SnZr$_2$ in P6$_3$/mmc, no. 194, hafnium substituting for zirconium (Hf$_\text{Zr}$) (11-fold site), 1 out of 24
functional: DFT-PBEsol
density of states within about 0.4 eV of the Fermi level: 0.645 states/eV per atom

TeZn in P6$_3$mc, no. 186
functional: DFT-r2SCAN
lattice constant a: 4.315 Å
lattice constant c: 14.16 Å
density: 5.612 g/cm³
mean distance to the nearest neighbour: 2.644 Å
shortest distance between two atoms: 2.642 Å
experiment: TeZn (F-43m): density = 5.7 g/cm³ (300 K)

BaHfP$_2$ in R$\bar{3}$m, no. 166, neutral barium vacancy (V$_\text{Ba}$), 28 atoms/cell
functional: DFT-PBEsol
density of states within about 0.4 eV of the Fermi level: 0.337 states/eV per atom

Au$_7$Sr$_2$Zn in P$\bar{4}$m2, no. 115, neutral gold vacancy (V$_\text{Au}$) (site 2 of 5), 30 atoms per supercell, pure elements as reference
functional: DFT-r2SCAN
formation energy: 0.66 eV

K2PbSeTe in P21/m
functional: DFT-HSE06
formation energy: -0.93 eV per atom

AgCu$_4$Ge$_3$La$_2$ in P$\bar{4}$m2, no. 115, neutral lanthanum vacancy (V$_\text{La}$), 30 atoms/cell
functional: MGGAC
density of states within about 0.4 eV of the Fermi level: 0.378 states/eV per atom

Cd4SSeTe2 in I-42m, As substituting for Se, 1 in 4
functional: EV93
net spin moment of the cell: 0.997 μB
largest spin moment on one atom: 0.254 μB

Co$_7$Ge$_6$Zr$_4$ in Im$\bar{3}$m, no. 229, manganese substituting for zirconium (Mn$_\text{Zr}$), 12.5% Mn-doped
functional: DFT-r2SCAN
remark: doubtful: the cells may be in different spin or electronic states, so their differences needn't come from the stated change
density of states within about 0.4 eV of the Fermi level: 0.460 states/eV per atom
net spin moment of the cell: 16.95 μB

Al$_4$As$_3$P(11$\bar{2}$0) surface in P3m1, no. 156, film 6.0 angstroms in thickness
functional: SCAN+rVV10
remark: doubtful: it includes the strain energy of another functional's geometry
surface energy: 0.97 J/m²

Hf2Zn2Ga in Cmmm
functional: r2SCAN+SOC
theoretical band gap: 0.00 eV

C$_3$GeSi$_3$Sn in P1, no. 1
functional: optB86b-vdW
density of states within about 0.4 eV of the Fermi level: 0.135 states/eV per atom

Rh$_3$Si(101) surface in I4/mcm, no. 140, film 8.6 angstroms in thickness
functional: r2SCAN+SOC
density of states within about 0.2 eV of the Fermi level: 0.876 states/eV per atom